Calculated properties

We ran r2SCAN+SOC on orthorhombic Hf3Ru6In2Ga (Immm) and found that its density of states within about 0.4 eV of the Fermi level is 0.885 states/eV per atom and its energy of mixing from HfRu2In and HfRu2Ga in the Fm-3m structure is 7.293 meV/atom. We ran LDA on trigonal TiMo3S5Te3 (P3m1) and found that its density of states within about 0.4 eV of the Fermi level is 0.312 states/eV per atom. When trigonal Si3C (P3m1) (pressure: 9 GPa) is calculated with SOGGA, the density of states within about 0.4 eV of the Fermi level is 0.300 states/eV per atom. When cubic Mg4Zn3CdIn4 (P-43m) is calculated with r2SCAN, the density of states within about 0.4 eV of the Fermi level is 0.336 states/eV per atom, the highest zone-centre vibration of the computed cell is 216.9 cm⁻¹ and the energy of mixing from MgZnIn and MgCdIn in the F-43m structure is 1.743 meV/atom. We ran r2SCAN on tetragonal Ag2CuSbSe4 (I-42m) and found that its density of states within about 0.4 eV of the Fermi level is 0.288 states/eV per atom. When cubic Ti8CN (Fm-3m) is calculated with vdW-DF-cx, the density of states within about 0.4 eV of the Fermi level is 1.181 states/eV per atom. When Pd3Ag2AuO6 (P2/m) is calculated with PBEsol+U, the density of states within about 0.4 eV of the Fermi level is 0.358 states/eV per atom. We ran PBEsol on La3Y3Zn3AlSn2 (Imm2) (on the lattice of La3Y3Zn3AlGa2) and found that its density of states within about 0.4 eV of the Fermi level is 0.615 states/eV per atom. We ran SG4 on rhombohedral ordered Sn0.4375Si0.5625 (R3m) (lattice fixed to that of Ge7Si9) and found that its density of states within about 0.4 eV of the Fermi level is 0.172 states/eV per atom. When Zr10AgAu (C2/m) is calculated with PBEsol, the density of states within about 0.4 eV of the Fermi level is 1.296 states/eV per atom, the shear modulus (Hill average) is 27.02 GPa, the Young's modulus (Hill average) is 74.67 GPa, the Poisson's ratio (Hill average) is 0.382, the longitudinal speed of sound in a polycrystal is 4.197 km/s and the transverse speed of sound in a polycrystal is 1.835 km/s. When Ti2WC2Si (P-6m2) is calculated with LDA, the density of states within about 0.4 eV of the Fermi level is 0.395 states/eV per atom. When triclinic LuScBiTe (P1) is calculated with r2SCAN+D3(BJ)-ATM, the density of states within about 0.4 eV of the Fermi level is 0.509 states/eV per atom and the energy of mixing from Sc2BiTe and Lu2BiTe in the R-3m structure is -0.185 meV/atom. We ran HSE06 on monoclinic Zr2TaN3 (C2/m) and found that its density of states within about 0.4 eV of the Fermi level is 0.304 states/eV per atom and its highest zone-centre vibration of the computed cell is 575.0 cm⁻¹. We ran AM05 on cubic perovskite BaNbO3 (Pm-3m) and found that its density of states within about 0.4 eV of the Fermi level is 0.247 states/eV per atom. When monoclinic TaNbC (Cm) is calculated with mBEEF, the density of states within about 0.4 eV of the Fermi level is 0.405 states/eV per atom and the energy of mixing from Nb2C and Ta2C in the P-31m structure is -2.622 meV/atom. When orthorhombic Ta3W6NbCo2 (Immm) is calculated with rVV10, the density of states within about 0.4 eV of the Fermi level is 0.770 states/eV per atom, the spin polarisation near the Fermi level is 2.16 % and the largest spin moment on one atom is 1.188 μB. We ran MN15-L on orthorhombic SnGeC (F222) and found that its density of states within about 0.4 eV of the Fermi level is 0.347 states/eV per atom. When Hf2SnSTe4Se (P1) is calculated with rev-vdW-DF2, the density of states within about 0.4 eV of the Fermi level is 0.464 states/eV per atom. When hexagonal SrPd5 (P6/mmm) is calculated with r2SCAN, the density of states within about 0.4 eV of the Fermi level is 0.809 states/eV per atom and the highest zone-centre vibration of the computed cell is 244.4 cm⁻¹. When tetragonal SrCa2LaNi (P4/mmm) is calculated with r2SCAN+SOC, the density of states within about 0.4 eV of the Fermi level is 0.859 states/eV per atom. When Ti4MoWAl6 (C2/m) is calculated with HISS, the density of states within about 0.4 eV of the Fermi level is 0.445 states/eV per atom, the shear modulus (Hill average) is 72.25 GPa, the Young's modulus (Hill average) is 186.0 GPa, the highest zone-centre vibration of the computed cell is 362.4 cm⁻¹, the energy of mixing from Ti2MoAl3 and Ti2WAl3 in the Cmmm structure is -0.156 meV/atom and the Poisson's ratio (Hill average) is 0.287. We ran r2SCAN on orthorhombic NiCuZnAl (Cmm2) and found that its density of states within about 0.4 eV of the Fermi level is 0.349 states/eV per atom. We ran HSE06 on rhombohedral TiW2N3 (R32) and found that its density of states within about 0.4 eV of the Fermi level is 0.280 states/eV per atom. When orthorhombic Ni4Mn3Cu (Fmm2) is calculated with PBEsol (remark: doubtful), the density of states within about 0.4 eV of the Fermi level is 1.093 states/eV per atom, the spin polarisation near the Fermi level is 2.56 %, the shear modulus (Hill average) is 81.57 GPa, the Young's modulus (Hill average) is 209.7 GPa, the highest zone-centre vibration of the computed cell is 311.8 cm⁻¹ and the largest spin moment on one atom is 2.773 μB. We ran HSE06 on orthorhombic AgPt3Cu2Al2 (Fmmm) and found that its density of states within about 0.4 eV of the Fermi level is 0.210 states/eV per atom, its shear modulus (Hill average) is 72.49 GPa, its Young's modulus (Hill average) is 192.1 GPa, its highest zone-centre vibration of the computed cell is 278.2 cm⁻¹, its Poisson's ratio (Hill average) is 0.325 and its longitudinal speed of sound in a polycrystal is 4.658 km/s. We ran PBEsol on monoclinic BaSrPd2Ag (C2) and found that its density of states within about 0.4 eV of the Fermi level is 0.407 states/eV per atom, its highest zone-centre vibration of the computed cell is 159.4 cm⁻¹ and its energy of mixing from Sr2Pd2Ag and Ba2Pd2Ag in the Immm structure is 4.077 meV/atom. We ran WC on TaMnRu2 (P4/mmm) and found that its density of states within about 0.4 eV of the Fermi level is 0.606 states/eV per atom, its spin polarisation near the Fermi level is 34.42 % and its largest spin moment on one atom is 3.288 μB. We ran PBEsol+SOC on orthorhombic Hf2ZrTiN2 (Amm2) and found that its density of states within about 0.4 eV of the Fermi level is 0.487 states/eV per atom. When orthorhombic BaCaMo4O8 (Amm2) (uniaxial [001] strain of +3.6%, laterally clamped) is calculated with HISS+SOC, the density of states within about 0.4 eV of the Fermi level is 0.205 states/eV per atom. When tetragonal CoRhSi4 (I422) is calculated with vdW-DF3-opt1, the density of states within about 0.4 eV of the Fermi level is 0.347 states/eV per atom and the energy of mixing from CoSi2 and RhSi2 in the I4/mcm structure is 40.59 meV/atom. We ran r2SCAN on tetragonal Nb5VIn2 (I4/mmm) and found that its density of states within about 0.4 eV of the Fermi level is 0.610 states/eV per atom, its highest zone-centre vibration of the computed cell is 245.6 cm⁻¹ and its energy of mixing from Nb3In and V3In in the P4/mmm structure is 29.23 meV/atom. When monoclinic Sr2CdAgIn2 (Cm) is calculated with N12, the density of states within about 0.4 eV of the Fermi level is 0.492 states/eV per atom and the energy of mixing from SrAgIn and SrCdIn in the Imm2 structure is -3.212 meV/atom.